Calculated properties

TmFeO3 [Cc]
functional: PBE+U
E_form: -2.92 eV/atom

MgGeP₂ (magnesium germanium phosphide) [Pna2₁]
functional: MS2
remark: doubtful: it includes the strain energy of another functional's geometry
E_form: -0.38 eV/atom

ordered Sn₀.₂₅Si₀.₇₅O₂ [Pmm2]
functional: DFT-PBE
E_form: -2.20 eV/atom

GaAlNAs [P3m1]
functional: PET-MAD-S 1.6 (machine-learned potential)
E_form: -0.46 eV/atom

Co₂NiSi₆ [P3̄m1]
functional: LAK
remark: doubtful: it includes the strain energy of another functional's geometry
E_form: -0.21 eV/atom

Ge₂CO₆ [C222]
functional: MACE-MPA-0 (machine-learned potential)
E_form: -1.39 eV/atom

Ge2SiN4 [Cc]
functional: DFT (LDA)
remark: doubtful: it includes the strain energy of another functional's geometry
E_form: -0.68 eV/atom

NbMoS₂Se₂ [P6̄m2]
functional: PBE+D3(BJ)
E_form: -0.88 eV/atom

Y4Bi2NbSbO14 [C2/m]
functional: SevenNet-0 (machine-learned potential)
E_form: -2.57 eV/atom

AsPN₂Cl₄ [Cm]
functional: PBE+D3(BJ)
E_form: -0.38 eV/atom

GeSi₂C₃ [P3m1]
functional: LAK
E_form: 0.12 eV/atom

MoTaS₂Se₂ [P6̄m2]
functional: DFT-PBE
remark: doubtful: it includes the strain energy of another functional's geometry
E_form: -0.80 eV/atom

Al₃B₅Sb₈ [P3m1]
functional: DFT-r2SCAN
remark: doubtful: it includes the strain energy of another functional's geometry
E_form: 0.44 eV/atom

Al₂GaP₂As [Cm]
functional: DFT-PBE
E_form: -0.50 eV/atom

YAlGa₂N₄ [R3m]
functional: optB88-vdW
remark: doubtful: it includes the strain energy of another functional's geometry
E_form: -0.80 eV/atom

Sc₃Al₂BN₆ [Cm]
functional: PET-OMAD-S (machine-learned potential)
E_form: -1.35 eV/atom